Simulation summary

rhombohedral VAl2B2O7 (space group No. 155), point defect Hf_V, 1 in every 4 substituted; MN15; calculated widest gap in the density of states around EF: 2.502 eV; total spin moment ms of the cell: 11 μB; highest spin moment of any atom: 2.619 μB